Simulation summary

Q: What does PBEsol give for InBPSb (R3m)?
A: The a-axis length is 3.899 Å, the lattice constant c is 19.57 Å, the ρ is 5.381 g/cm³, the average distance from each atom to its closest neighbor is 2.187 Å, the d_min(P–first shell) is 1.950 Å and the longest P–X distance (X = first-shell neighbor) is 1.950 Å.

Q: What does r2SCAN give for CaCN₂ (calcium cyanamide) (R3̄m)?
A: The a-axis length is 3.689 Å, the lattice constant c is 14.83 Å, the ρ is 2.284 g/cm³ and the average distance from each atom to its closest neighbor is 1.539 Å.
As measured, CaCN2 (R-3m) has a = 3.67, c = 14.85 Å (CsCl2I type) and a density of 2.29 g/cm³ (hexagonal, 298 K).